First-principles data

Task: estimate the r2SCAN result for amorphous Ti47N33O20 with one Ti atom replaced by P (mean of the per-site values) (remark: not checked against measurements; a learned potential made the glass; sites were chosen for an easy hop of the host's atom).
Answer: migration barrier into a neighboring Ti vacancy 0.96 eV

Q: What does RPBE on r2SCAN geometries give for amorphous Ti42Si8N50 with one Ti atom replaced by Y (mean of the per-site values) (remark: not checked against measurements; a learned potential made the glass; some hops don't start from their lowest state; sites were chosen for an easy hop of the host's atom)?
A: The migration barrier into a neighboring Ti vacancy is 0.39 eV.

Q: What does RPBE on r2SCAN geometries give for amorphous TiB2 with one Ti atom replaced by Ga (mean of the per-site values) (remark: not checked against measurements; a learned potential made the glass; some hops end in hardly any well; sites were chosen for an easy hop of the host's atom)?
A: The migration barrier into a neighboring Ti vacancy is 0.74 eV.